Q: What does vdW-DF-cx give for TeSe5 (space group C2) (remark: doubtful: it relaxed to a cell whose proportions differ from the given one's by over 8%)?
A: The mixing energy relative to Te and Se in the P3121 structure is -3.972 meV/atom.

Task: estimate the PBE+D3 result for TeSe2 (space group P1) (remark: doubtful: it includes the strain energy of another functional's geometry).
Answer: mixing energy relative to Te and Se in the P3121 structure -19.86 meV/atom

Task: estimate the PBEsol+D3(BJ) result for TeSe (space group C2) (remark: doubtful: it relaxed to a cell whose proportions differ from the given one's by over 8%).
Answer: mixing energy relative to Te and Se in the P3121 structure -20.25 meV/atom